{"formula": "Ir3Co", "sg": "Pmmm, orthorhombic", "xc": "PBEsol+DMFT", "largest long-lived d-shell local moment in the paramagnetic state [μ_B]": 0.500, "maximum equal-time d-shell moment [μ_B]": 1.570}
{"formula": "L12 Ni3Fe", "sg": "Pm-3m, cubic", "case": "Zr replacing Fe (ZrFe), 1/8 substitution", "xc": "PBEsol+DMFT", "largest long-lived d-shell local moment in the paramagnetic state [μ_B]": 2.625, "maximum equal-time d-shell moment [μ_B]": 2.814}